Calculated properties

HSE gives the (0001) surface of Fr3As (P63/mmc) (5.7 Å film) a calculated min. direct gap of 0.558 eV. DFT-LDA gives the (110) surface of TiFe2Ga (Fm-3m) (4.1 Å film) a DOS near EF (about ±0.2 eV) of 1.114 states/eV per atom and a maximum local spin moment of 1.249 μ_B.